In3Se2 (R-3m); r2SCAN, from the Fermi surface; mean plasma frequency 3.61 eV
Au2Mg (Pnma); r2SCAN+rVV10, from the Fermi surface; mean plasma frequency 6.93 eV
NiIr3Si2 (P-4m2); r2SCAN, from the Fermi surface; mean plasma frequency 6.88 eV
C15 CaPt2 (Fd-3m); r2SCAN, from the Fermi surface; mean plasma frequency 4.85 eV
CaCuRh (Pnma); r2SCAN, from the Fermi surface; mean plasma frequency 2.02 eV
BaGePd (P213); r2SCAN, from the Fermi surface; mean plasma frequency 2.15 eV
Ni2ScSi2 (I4/mmm); r2SCAN, from the Fermi surface; mean plasma frequency 5.12 eV
Ti3VC4 (Cmmm); r2SCAN, from the Fermi surface; mean plasma frequency 4.67 eV
Ti3O (P-31c); r2SCAN, from the Fermi surface; mean plasma frequency 1.51 eV
AuGeTe (P213); r2SCAN, from the Fermi surface; mean plasma frequency 3.56 eV
AlC2Ta3 MAX phase; r2SCAN, from the Fermi surface; mean plasma frequency 1.75 eV
BV2 (I4/mcm); r2SCAN, from the Fermi surface; mean plasma frequency 4.08 eV
Ir3Ti5 (P4/mmm); r2SCAN, from the Fermi surface; mean plasma frequency 3.01 eV
C40 tantalum digermanide; r2SCAN, from the Fermi surface; mean plasma frequency 3.84 eV
rock salt scandium monosulphide; r2SCAN, from the Fermi surface; mean plasma frequency 6.71 eV
CaMo6Te8 (R-3); r2SCAN+rVV10, from the Fermi surface; mean plasma frequency 1.07 eV